Calculated properties

Q: What does hybrid DFT (HSE06) give for the calcium-lithium pair (CaGa–LiGa) in GaN (charge -2, spin 1/2, about Cs symmetry, nucleus: N with 4 Ga at 1.93 to 1.97 Å, 2.91 Å from the atom with the most spin, mean of 2 alike)?
A: The isotropic hyperfine parameter A_iso of ¹⁴N is 3.47 MHz, the ¹⁴N anisotropic hyperfine constant b (A∥ = a + 2b) is 1.78 MHz, the ¹⁴N quadrupole coupling constant e²qQ/h is 0.26 MHz, the EFG asymmetry (Vxx − Vyy)/Vzz is 0.58, the ∫(ρ↑ − ρ↓) dV over the atom's Voronoi cell is 0.030 electrons and the PAW-sphere s spin population of the atom is 0.002 electrons.

Q: What does PBE0-D3(BJ)/SMD//B3LYP-D4 give for the Si–Si oxidation reaction between the ClO⁻ anion and the SiH2(OH)–SiH3 molecular cluster model of silicon in water (3 extra explicit H2O, [etchant] = 1 M, multistep oxidation, not the lowest path found) (remark: this method missed its lab check; only the oxidant's O transfer was searched, and its Cl transfer may be much faster)?
A: The overall free-energy barrier ΔG‡ (25 °C, largest climb from the reactants or any earlier minimum) is 39.9 kJ mol⁻¹.

Q: What does r2SCAN+rVV10 give for a niobium-on-bismuth substitution (NbBi) in rhombohedral Bi2Te3 (#166)?
A: The shortest Nb–Te bond length, q = -1 is 2.88 Å and the Δr(Nb) from the lattice site, q = -1 is 0.16 Å.

Task: estimate the r2SCAN-D4//ωB97X-D3(BJ) result for the gas-phase dissociative ionization e⁻ + ScCp2H → ScCpH + Cp⁺ + 2 e⁻ (remark: not checked against measurements).
Answer: thermochemical threshold at 0 K 12.58 eV

Task: estimate the DD-r2SCAN result for Be on Ga's site next to a vacancy of Sb in zinc-blende GaSb (F-43m) (in its lowest form at each charge) (remark: not checked against measurements).
Answer: lowest principal elastic dipole moment at charge 0 (positive sign: defect expands the lattice) -16.9 eV, middle principal value of the elastic dipole tensor Pij at q = 0 (positive = expands the crystal) -5.9 eV and maximum eigenvalue of the elastic dipole tensor Pij for q = 0 (positive = expansive) -3.2 eV

Q: What does ωB97X-D3(BJ) give for the gas-phase insertion MoBr4 + SiCl2 → Mo(SiBrCl2)Br3?
A: The Mo–Br interatomic distance for the bond that reacts in the first reactant is 2.36 Å, the Mayer bond order of the reacting Mo-Br bond in the first reactant is 1.17 and the Mo Hirshfeld charge (first reactant) is 0.49 e.

Task: estimate the DFT (r2SCAN) result for B trapped at a vacancy of Mo in Mo3Si (Pm-3n) (B next to 2 Si and 6 Mo).
Answer: B LVM energy (lowest of 3 modes, fixed host) 21 meV, energy quantum of the second-highest of the three localised boron vibrations with the host held fixed 54 meV and ħω_max of the three B modes (fixed host) 57 meV

Q: What does r2SCAN ΔSCF on r2SCAN+rVV10 geometries give for a C atom (bonded to 2 H and 2 C; one of 2 alike) of intact adsorbed Ru(EtCp)2 on bare Pd(111) (coverage 0.95 per nm²) (remark: its lab check passed, but had no case like this; partly dissociated, with a bond stretched by over 18%)?
A: The C 1s core-level binding energy (CLBE, Fermi-level reference, aligned to one measured peak) is 284.56 eV.

Q: What does B3LYP-D4/C-PCM give for the first transition state in the aqueous cleavage of the Ge-Ge bond of Ge(OH)3-GeH3 (a cluster model of germanium) by HF with H3O⁺ (3 further explicit waters, etchant at 1 mol/L, its parts already together, associative path; at this point: Ge-F forms and 2 H transfers)?
A: The d(Ge–Ge) for the bond to the leaving group is 2.434 Å, the imaginary frequency (absolute value) is 186 cm-1, the incipient Ge–F bond length is 2.312 Å and the angle θ between the incipient bond and the bond to the leaving group (LG) is 83 °.

Task: estimate the HSE06 on r2SCAN+rVV10 geometries result for co-substituted layered hexagonal Al0.75Sc0.25N (no buckling allowed) with Ca at a cation fraction of 2.08% and O at an anion fraction of 2.08% (stress-free, Al35Sc12CaN47O SQS supercell, one configuration) (remark: not checked against measurements).
Answer: energy relative to the wurtzite-type (B4) structure 119.4 meV per formula unit

Task: estimate the DD-PBE0 on HSE06 geometries result for the magnesium-titanium pair (MgHf–TiHf) in m-HfO2 (charge -1, spin 1/2, about C1 symmetry, nucleus: Ti with 7 O at 1.78 to 2.40 Å, part of the defect, 4.2 Å from the atom with the most spin) (remark: this charge is never the stable one).
Answer: ∫(ρ↑ − ρ↓) dV over the atom's Voronoi cell 0.000 electrons

Q: What does DFT-PBEsol give for the band of the Mo-O stretch of O bonded to C and three Mo (the higher in wavenumber of 2 such; one mode per cell) at the reacting site before the step OMe* → O* + CH3* (earlier: OMe is adsorbed alone) on Mo(110) (clean) (computational cell 1.1 nm² in area) (remark: not checked against measurements)?
A: The absolute IR intensity A per cell (E-field perpendicular to the surface) is 0.0 km/mol.

Q: What does G0W0@ωB97X-D3(BJ)//ωB97X-D3(BJ) give for gaseous In(hfac) (name: (hexafluoroacetylacetonato)indium) (remark: not checked against measurements)?
A: The EB of occupied level 8 (numbered from the HOMO, degenerate levels grouped) is 15.4 eV, the EB of occupied level 9 (numbered from the HOMO, degenerate levels grouped) is 15.9 eV, the EB of occupied level 10 (numbered from the HOMO, degenerate levels grouped) is 16.0 eV, the EB of occupied level 11 (numbered from the HOMO, degenerate levels grouped) is 16.5 eV, the EB of occupied level 12 (numbered from the HOMO, degenerate levels grouped) is 16.9 eV and the EB of occupied level 13 (numbered from the HOMO, degenerate levels grouped) is 16.9 eV.

Q: What does DFT (r2SCAN) give for the aluminum-vacancy pair (AlSi–VO) in α-quartz SiO2 (#154) (spin state with total moment 0 μB for defect charge +1 and 1 μB for defect charge 0, metastable form of the defect at charge +1) (remark: it has rearranged away from the named sites; one charge is never the lowest (negative U); other motions may carry the capture; the carrier changes its orbital on the way; one vibration describes it poorly; such barriers missed their lab check, and real ones can be far lower)?
A: The Eb (Marcus), electron capture, q = +1 is 0.09 eV.

Task: estimate the RPBE result for a lone Ti adatom at a step of Ni(100) whose edge runs along a close-packed row (remark: the same calculation in r2SCAN+rVV10 missed its lab check on barriers).
Answer: migration barrier on the upper terrace, by hopping 0.636 eV, edge-diffusion activation barrier at the lower step edge (hop mechanism) 0.377 eV, step-edge crossing barrier for a downward hop, referenced to the adatom at the upper edge 1.175 eV, excess energy of the hop-down transition state over the terrace-hop transition state 0.718 eV, push-out barrier for step descent, from the upper edge 0.457 eV and saddle-point energy for step descent by exchange relative to the terrace-diffusion saddle point 0.000 eV

Task: estimate the PBEsol + Kubo-Greenwood result for anti-site disordering in CaSi2 (#166) (LRO parameter 0.75, ordered = 1, random = 0, no phonons, orientation-averaged) (remark: not checked against measurements; the true value may be far higher, owing to localization; functionals differ widely on it; the lattice partly rebuilt itself on relaxing).
Answer: residual resistivity ρ0 548 μΩ-cm

Task: estimate the HSE06-D3//r2SCAN+rVV10 result for BF3 adsorbed at the bare (0001) face of β-Si3N4 (coverage 0.67 per nm², reacted: split into BF2 (on N and Si) and F (on Si), 1 B-F bond opened) (remark: not checked against measurements; the surface is metastable, as it has a lower form; other products may be lower).
Answer: ΔE_ads, reactive, from the gas phase (exothermic < 0) -4.24 eV

Q: What does hybrid DFT (HSE06) give for the zinc-hydrogen pair (Zn_Ga–H_i) in GaP (charge -1, spin 1/2, about Cs symmetry, nucleus: P with 1 H at 1.51 Å, 3 Ga at 2.34 to 2.58 Å and 1 Zn at 2.42 Å, 2.58 Å from the atom with the most spin) (remark: this charge is never the stable one; the isotropic part lacks core polarization)?
A: The smallest-magnitude principal value of the ³¹P hyperfine tensor is 319 MHz, the intermediate-magnitude principal value of the ³¹P hyperfine tensor is 383 MHz and the ³¹P principal hyperfine coupling constant (largest in magnitude) is 397 MHz.

Task: estimate the DD-PBE0 on HSE06 geometries result for Cu on Zn's site next to N on O's site in wurtzite ZnO (P63mc) (charge -1, spin 1/2, about C3v symmetry, nucleus: Zn with 4 O at 1.95 to 1.99 Å, 3.22 Å from the atom with the most spin, mean of 6 alike).
Answer: CQ(⁶⁷Zn) -5.30 MHz and ∫(ρ↑ − ρ↓) dV over the atom's Voronoi cell 0.000 electrons

Task: estimate the DFT (r2SCAN) result for an O atom (bonded to 3 Ga; 3.37 Å from the defect) at interstitial H (charge -1; as a hydroxyl; nearest metals Ga at 2.5 Å, Ga at 2.5 Å, Ga at 2.8 Å, Ga at 2.9 Å and Ga at 3.1 Å) in Ga2O3 in the amorphous phase (remark: such values missed their lab check; a learned potential made the glass; metals trap two of the electrons).
Answer: ¹⁷O NMR quadrupolar coupling parameter C_Q 4.83 MHz and electric-field-gradient (EFG) asymmetry η 0.45

Task: estimate the DFT (r2SCAN) result for a Zn atom (bonded to 4 O; 2.61 Å from the defect) (the lower in coupling of 2 such) at an O vacancy holding two H (charge +2; as one H on metal and a hydroxyl; the missing O was bonded to 3 In and 1 Zn; nearest metals In at 2.0 Å, Zn at 2.3 Å, In at 2.4 Å, In at 2.8 Å and Zn at 2.8 Å) in a-InGaZnO (In:Ga:Zn = 2:1:3) (remark: such values missed their lab check; a learned potential made the glass).
Answer: C_Q(⁶⁷Zn) -10.3 MHz and electric-field-gradient (EFG) asymmetry η 0.09

Q: What does HSE06+D3(BJ) give for H at an interstitial site near the interface between the MoS2 monolayer and its amorphous Al2O3 overlayer (interface 1, 0.4 Å deep in monolayer MoS2, binds 1 O when in charge state +1 and 1 S when in charge state -1) (remark: one site in one model; one charge is only metastable; its depth differs with its charge; this method missed its lab check; includes rebonding)?
A: The 1D configuration coordinate offset ΔQ, charge states +1/-1 is 7.8 amu^½ Å.

Task: estimate the HSE06 on r2SCAN geometries result for an O atom (bonded to 2 In and 2 Zn; 3.15 Å from the defect) at an O vacancy (charge +2; the missing O was bonded to 1 In and 1 Ga; nearest metals In at 2.3 Å, Zn at 2.9 Å, Ga at 3.1 Å, In at 3.2 Å and In at 3.3 Å) in melt-quenched amorphous InGaZnO4 (quench rate 3 K/ps) (remark: such values missed their lab check; a learned potential made the glass; includes a lasting rearrangement of the glass).
Answer: ¹⁷O NMR quadrupolar coupling parameter C_Q -2.35 MHz

Task: estimate the hybrid DFT (HSE06) result for substitutional C on the N site in the TiN(001)/m-HfO2(010)/TiN(001) MIM stack, O-rich by 7.5 per nm² (electrode plane in contact with the oxide, interface 1, first shell of 5 Ti, defect coverage 9.4×10¹³ cm⁻²) (remark: one site in one model).
Answer: Q_Bader(C) -1.70 e